First-principles data

Compound	Space group	Case	Method	net spin magnetisation per cell [μB]	max. atomic spin moment m_s [μB]
tetragonal perovskite SnTiO3	P4mm, no. 99	Cu-on-Sn substitution, 1 in 8	PBEsol	1	0.544